Calculated properties

*NHNH → *NHN + *H over Ir(111) by harmonic transition-state theory on optB88-vdW//rev-vdW-DF2 (remark: the same calculation in rev-vdW-DF2 missed its lab check on barriers) -> log10(kf/s⁻¹) at 200 °C 5.3, log10(kf/s⁻¹) at 300 °C 6.7, log10(kf/s⁻¹) at 400 °C 7.6, log₁₀(k_−1/s⁻¹), reverse step, per site with θ = 1 for each reacting adsorbate, T = 300 °C 4.5, log10 of the reaction probability per incident gas molecule at 300 °C 0.0
diamond (C), nearest-neighbor Hᵢ–Cᵢ pair, charge +1, Cs symmetry, atom: the defect's H, with 1 C as neighbours by DFT (r2SCAN) -> largest eigenvalue of the on-site force-constant matrix (all other atoms held fixed) 50.3 eV/Å², on-site IFC (intermediate axis, other atoms fixed) 12.1 eV/Å², smallest eigenvalue of the on-site force-constant matrix with all other atoms held fixed 10.5 eV/Å², harmonic zero-point energy difference (H minus D) 128 meV
the reaction SiHCH2CHCH2* → SiCH2CHCH2* + H* on Si-terminated IrSi(011) (axes b < a < c) by rev-vdW-DF2 (remark: not checked against measurements) -> ΔrE for separately adsorbed species 0.01 eV
gaseous MgCp(SMe)⁻, doublet, anion of: (cyclopentadienyl)(methanethiolato)magnesium by ωB97X-D3(BJ) -> minimum Mg–C distance between central atom and ligand 2.427 Å, center-to-ligand d_max(Mg–C) 2.503 Å, R_Mg–S 2.405 Å, Cp–Mg–S bond angle 121 deg
hydroxylated α-Al₂O₃ (0001) facet with bridge-bonded OH at a surface concentration of 15.3/nm², O atom (in C2H6AlO3; bonded to C and O; accepting an H bond from O) of the adsorbed product of the step O-AlMe2* + O3 → O-AlMe(CH2-OOOH)* (earlier: AlMe3 monomer binds at O-H and loses Me as CH4), 0.73 nm⁻² coverage by r2SCAN on r2SCAN+rVV10 geometries (remark: the product may have lower forms; less sure, as electrons probably drifted into a level that the hole pulls down) -> final-state Bader charge of O, including the core-hole charge -0.35 e, Bader electron gain ΔN of the adsorbate in response to core ionization (overestimates the transferred charge) 0.15
low-density amorphous structure of InGaZnO₄ at 5.53 grams per cubic centimetre, O atom (bonded to 3 In; to 4 In without the defect; 2.40 Å from the defect) at an O vacancy holding one H (charge +1; as H on metal; the missing O was bonded to 3 In and 1 Ga; nearest metals Ga at 1.9 Å, In at 2.2 Å, In at 2.4 Å, In at 2.6 Å and Zn at 3.3 Å) by DFT (r2SCAN) (remark: not checked against measurements; a learned potential made the glass; includes a lasting rearrangement of the glass; without the cell's charged background, about 0.2 eV higher per unit of positive charge; with the core hole its sign may differ) -> O 1s binding energy shift in the initial-state approximation, relative to the O mean in the pristine film -0.05 eV, initial-state O 1s core-level shift (CLS) from the same atom's binding energy in the pristine structure 0.11 eV
gaseous Re(O)Me, name: methyloxorhenium by B2GP-PLYP-D3(BJ)//ωB97X-D3(BJ) -> vertical ionization potential 8.55 eV
amorphous oxide of In and Zn in the atomic ratio 1:1, O atom (bonded to 1 In and 3 Zn; 3.22 Å from the defect) at an O vacancy holding two H (charge +2; as one H on metal and a hydroxyl; the missing O was bonded to 4 In; nearest metals In at 1.9 Å, In at 2.2 Å, In at 2.3 Å, In at 2.3 Å and Zn at 3.5 Å) by HSE06 on r2SCAN geometries (remark: such values missed their lab check; a learned potential made the glass) -> ¹⁷O quadrupolar coupling constant C_Q 2.23 MHz
cleavage of surface-bound NO into adsorbed N and O atoms on the Al-terminated (110) facet of γ-TiAl by RPBE//rev-vdW-DF2 (remark: no saddle was found on the path) -> energy of the highest point on the proposed path relative to the adsorbed reactant 0.00 eV
a-SiO₂ (4.1 OH/nm²), reaction [C11H19O2]* + MoCl5 → Cl* + [C11H19O2]MoCl4* at a full inhibitor layer of 2,2,6,6-tetramethyl-3,5-heptanedione (enol) (bound by Hthd + OH* → C11H19O2* + H2O; 1.4 per nm²), less one molecule per cell,, surface cell area 1.45 nm² by r2SCAN+rVV10 (remark: not checked against measurements; from a constrained structure, not a true saddle; one patch of a glass that a learned potential made; the slab has a lower form) -> apparent barrier (transition state vs. separated reactants) 2.93 eV, transition-state energy relative to the adsorbed state 4.19 eV
cassiterite (SnO₂), nearest-neighbor N(O)–F(O) pair, most stable geometry for each charge state by DD-r2SCAN (remark: not checked against measurements) -> relaxation volume of the defect with charge 0 3.4 Å3, formation energy sensitivity to equibiaxial tensile strain in the (001) plane for the defect with charge 0, ∂E_form/∂ε -51 meV/%, ∂E_form/∂ε for [100] uniaxial loading with free lateral relaxation, tensile strain positive, charge 0 -10 meV/%
beta-Si3N4 (space group P63/m), interstitial Au, charge +1, atom: N with 3 Si at 1.77 to 1.78 Å and 1 Au at 2.37 Å, 2.4 Å from the defect by PBEsol ΔSCF on r2SCAN geometries (remark: such values missed their lab check) -> N 1s BE shift referenced to the same crystallographic site in the pristine host 0.90 eV, N 1s core-level shift with respect to the site-averaged pristine bulk value 1.00 eV